DFT results

orthorhombic germanium selenide, Clᵢ | r2SCAN+rVV10 (remark: the guest may have taken a host atom's site; this charge state isn't settled) | distance from the Cl atom to its nearest neighbour, Ge (charge +3): 2.48 Å | distance from the Cl atom to its nearest neighbour, Ge (charge +1): 2.47 Å
low-cristobalite SiO₂(101) (single-silanol coverage: 4.9 nm⁻²), band of the Si-O stretch of OH bonded to Hf and Si (mixed with the motion of the slab's own bonds; one mode per cell) at the reacting site after the step O-HfCl3* + N2H4 → O-HfCl2(NHNH2)* + HCl (earlier: HfCl4 binds at O-H and loses Cl as HCl), 1.6 nm² cell | PBEsol (remark: not checked against measurements; the product may have lower forms; rough, from few k-points) | infrared intensity (per cell, summed over both in-plane directions): 170 km/mol
the aqueous cleavage of the Si-O bond of Si(OH)3-OSiF3 (a cluster model of SiO2) by HF2⁻, 3 further explicit waters, etchant at 1 mol/L, associative path | r2SCAN-D4/SMD//B3LYP-D4 (remark: this method missed its lab check) | Gibbs energy barrier at 25 °C (largest rise from the reactants or any minimum reached first): 26.5 kJ/mol | log10 of the Eyring rate per bond in s⁻¹ (25 °C, 1 mol/L of etchant): 8.1
amorphous oxide of Ga and Zn in the atomic ratio 5:1, O atom (bonded to 2 Ga and 1 Zn at 1.81 to 1.99 Å), defect-free, quenched sample 2 | HSE06 on r2SCAN geometries (remark: such values missed their lab check; a learned potential made the glass) | quadrupole coupling C_Q of ¹⁷O: 5.77 MHz
dissociation of adsorbed CH₃CH₂CH₂CH₂ into adsorbed CH₃CH₂CH₂CH and H on the Al/Sc-terminated Al₃Sc(111) surface | harmonic transition-state theory on optB88-vdW//rev-vdW-DF2 (remark: the same calculation in rev-vdW-DF2 missed its lab check on barriers) | log10 of the forward rate constant in s⁻¹ (200 °C): 4.5 | log10 of the forward rate constant in s⁻¹ (300 °C): 6.0 | log10 of the forward rate constant in s⁻¹ (400 °C): 7.1 | log10 of the backward rate constant in s⁻¹ (300 °C, per site at unit coverages): 2.0
4H-SiC (space group P6₃mc) in which P replaces 2.08% of the C atoms (1.0×10²¹ cm⁻³), periodic array of neutral dopants, site beside 4 Si (hexagonal), at the undoped r2SCAN lattice, site symmetry 3m, no spin-orbit coupling | HSE06 on r2SCAN geometries (remark: not checked against measurements; another form is close in energy, and other methods may prefer it) | Fermi level above the conduction band edge (undoped host with as many electrons in rigid bands): 0.329 eV | density of states at the Fermi level (undoped host with as many electrons in rigid bands): 6.5e+21 per eV per cm³
tungsten disilicide (#139), freestanding 2.97-nm-thick (101)-oriented thin film, 30 atomic layers, both faces Si-terminated and cut 0.99 Å above the next W layer, 300 K, current along [1-1-1] | PBEsol on rescaled r2SCAN geometries (remark: not checked against measurements) | ballistic conductance per width (Fermi level shifted by -0.2 eV): 10.0 G₀/nm | ballistic conductance per width (Fermi level shifted by -0.1 eV): 9.48 G₀/nm | ballistic conductance per width (Fermi level shifted by +0.1 eV): 8.31 G₀/nm | ballistic conductance per width (Fermi level shifted by +0.2 eV): 7.08 G₀/nm
cubic gallium arsenide, Nb_{Ga}, neutral, 2 unpaired electrons, 1e20 defects/cm³ | PBEsol (partly with r2SCAN force constants) + T-matrix and Boltzmann transport (remark: the same calculation in r2SCAN missed its lab check; leaves out scattering by the defect's spin or reorientation; from a small supercell, whose images affect the defect strongly) | mean phonon-defect scattering rate (0.5 THz): 0.047 ns⁻¹ | mean phonon-defect scattering rate (1 THz): 1.0 ns⁻¹ | mean phonon-defect scattering rate (1.5 THz): 12 ns⁻¹ | mean phonon-defect scattering rate (2 THz): 69 ns⁻¹ | mean phonon-defect scattering rate (3 THz): 40 ns⁻¹ | mean phonon-defect scattering rate (4 THz): 4.9 ns⁻¹
corundum (alumina), In_{Al}, neutral, 1e20 defects/cm³, averaged over directions | r2SCAN + T-matrix and Boltzmann transport (remark: this method missed its lab check) | lattice thermal conductivity at 200 K: 47.1 W/(m K) | lattice thermal conductivity at 400 K: 21.7 W/(m K) | lattice thermal conductivity at 600 K: 14.8 W/(m K)
the aqueous cleavage of the Si-Ge bond of SiH2(OH)-Ge(SiH3)3 (a cluster model of SiGe) by F⁻, 3 further explicit waters, etchant at 1 mol/L, associative path | r2SCAN-D4/SMD//B3LYP-D4 (remark: this method missed its lab check; ωB97M-V's barriers for Ge and SiGe are far above those from measured etch rates) | Gibbs energy barrier at 25 °C (largest rise from the reactants or any minimum reached first): 42.0 kJ/mol | log10 of the Eyring rate per bond in s⁻¹ (25 °C, 1 mol/L of etchant): 5.4
a-InGaZnO₄ (cooling rate 3 K/ps), Ga atom (bonded to 5 O at 1.83 to 2.18 Å), defect-free, quenched sample 5 | HSE06 on r2SCAN geometries (remark: such values missed their lab check; a learned potential made the glass) | quadrupole coupling C_Q of ⁷¹Ga: 12.6 MHz
amorphous In-Ga-Zn-O (In:Ga:Zn = 5:1:3), O atom (bonded to 3 In and 1 Zn at 1.93 to 2.22 Å), defect-free, quenched sample 2 | LAK on r2SCAN geometries (remark: such values missed their lab check; a learned potential made the glass) | quadrupole coupling C_Q of ¹⁷O: 1.16 MHz
amorphous In-Ga-Zn-O (In:Ga:Zn = 1:1:2), O atom (bonded to 1 Ga and 3 Zn; 2.86 Å from the defect) at an O vacancy (charge 0; the missing O was bonded to 2 In and 2 Zn; nearest metals Zn at 1.7 Å, In at 2.2 Å, In at 2.6 Å, Zn at 3.0 Å and Ga at 3.1 Å) | LAK on r2SCAN geometries (remark: such values missed their lab check; a learned potential made the glass) | quadrupole coupling C_Q of ¹⁷O: 2.26 MHz
free-standing hexagonal BN monolayer with one N atom replaced by Cl | HSE06 (remark: such sites, shapes and spins missed their lab check) | net spin moment (charge +2): 0.0 μB | distance from the Cl atom to its nearest neighbour, B (charge +2): 1.98 Å | Bader charge of the Cl atom (charge +2): -0.66 e | net spin moment (charge +1): 1 μB | distance from the Cl atom to its nearest neighbour, B (charge +1): 1.96 Å | Bader charge of the Cl atom (charge +1): -0.70 e
otherwise H-terminated Si(001)-(2×1), reaction Ge2H6(g) → GeH3* + GeH3* (dissociative adsorption; GeH3 goes to the Ga atom and GeH3 to the Si atom) at the two atoms of one dimer (bare Si and bare Ga), 2.36 nm² cell | transition-state theory on r2SCAN+rVV10 (remark: this method missed its lab check on barriers) | log10 of the rate constant of crossing the barrier in s⁻¹ (from the adsorbed state, 800 °C): 10.0 | log10 of the rate constant of crossing the barrier in s⁻¹ (from the adsorbed state, 1000 °C): 10.5
NO adsorbed on Ni/Si-terminated NiSi(111), 1.16 nm² cell | rev-vdW-DF2 (remark: the surface itself rearranges; at best metastable in rev-vdW-DF2; the program warned about an electronic state) | work function (13.0 per nm²): 5.69 eV | mean Bader charge per adsorbate (13.0 per nm²): -1.17 e
H-saturated Si₀.₅Ge₀.₅(100)-(2×1) with one H per dimerized surface atom, band of the symmetric C-H stretch of CH3 bonded to N (6 modes per cell) at the reacting site after the step Si-H* + Hf(NMe2)4 → Si-Hf(NMe2)3* + HNMe2, 1.2 nm² cell | r2SCAN+rVV10 (remark: one random arrangement of the alloy; the product may have lower forms) | harmonic wavenumber (intensity-weighted mean): 2937 cm-1 | anharmonic wavenumber (Morse estimate): 2806 cm-1 | harmonic wavenumber with D in place of H: 2108 cm-1
the reaction RuF5* + Al* → RuF4* + AlF* on Ru(0001) | harmonic transition-state theory on RPBE//rev-vdW-DF2 (remark: further bonds break past the saddle) | log10 of the forward rate constant in s⁻¹ (200 °C, per site at unit coverages): 11.1 | log10 of the forward rate constant in s⁻¹ (300 °C, per site at unit coverages): 11.3 | log10 of the forward rate constant in s⁻¹ (400 °C, per site at unit coverages): 11.5 | log10 of the backward rate constant in s⁻¹ (300 °C, per site at unit coverages): -8.8
reaction Al(iPr-amd)I* → AlI* + iPr-amd* on Al/Co-terminated CoAl(110), iPr-amd: N,N'-diisopropylacetamidinate | harmonic transition-state theory on RPBE//rev-vdW-DF2 (remark: a bond is so stretched that an adsorbate may be little more than its pieces; the program warned about an electronic state; the barrier may be far too high, as the path may not begin at the reactant's lowest pose) | log10 of the forward rate constant in s⁻¹ (200 °C): -12.9 | log10 of the forward rate constant in s⁻¹ (300 °C): -8.8 | log10 of the forward rate constant in s⁻¹ (400 °C): -5.9
a-MoO₃ surface (4.1 OH nm⁻²) representing the native oxide of molybdenum, reaction SiMe2(NMe2)2 → SiC6H18N2(H)* (in which the surface's O-H bond parts, with what it took from the surface in brackets; SiMe2(NMe2)2 = bis(dimethylamino)dimethylsilane), 1.46 nm² cell, gas at 10 Pa | transition-state theory on HSE06-D3(BJ)//r2SCAN+rVV10 (remark: r2SCAN+rVV10 missed its lab check on sticking probabilities; an electron probably moves on adsorption; no saddle was found; one patch of a glass that a learned potential made; the adsorbed molecule is an ion) | log10 of the forward rate per site in s⁻¹, ignoring the reverse reaction (250 °C): 4.3
orthorhombic Hf0.5Zr0.5O2(100) on amorphous Al2O3, O atom (bonded to 2 Hf at 2.10 to 2.27 Å and 2 Zr at 2.13 to 2.26 Å; 5.4 Å into the orthorhombic Hf0.5Zr0.5O2 from the interface) in a stack | HSE06 (remark: one small model of the interface; the alloy is an ordered stand-in) | intrinsic-atomic-orbital (IAO) charge of O (ground state): -0.79 e
fluorinated m-HfO₂(1̄11), F areal density 18.3 × 10¹⁴ cm⁻², reaction Hf(acac)3* + F* → Hf vacancy + HfF(acac)3(g) at a top Hf atom (originally bonded to already come out onto the surface, 6.3 Å from its site, and has 6 F), in a rebuilt form of the surface, 1.31 nm² cell | RPBE//r2SCAN+rVV10 (remark: not checked against measurements; crowded by its periodic images; the surface has many rebuilt forms, and lower ones may exist; the surface is metastable, as it has a lower form) | desorption energy of the etch product: 0.31 eV
dissociation of adsorbed CHCHCHCHCHO into adsorbed CCHCHCHCHO and H on Ni(111) | RPBE//rev-vdW-DF2 | activation barrier from the adsorbed reactant: 0.63 eV
the gas-phase dissociation Mo(NtBu)2(NMe2)2⁺ → Mo(NtBu)2(NMe2) + NMe2⁺ | ωB97M-V//ωB97X-D3(BJ) (remark: not checked against measurements; a ground state's spin is unsure; the ion is taken intact, though it has a lower isomer) | dissociation energy at 0 K: 5.01 eV